formula  symmetry  case  functional  mean distance from the Na site to its 2 nearest neighbours [Å]
YNaOS  P3m1  on the lattice of YAgOS  DFT (PBEsol)  2.266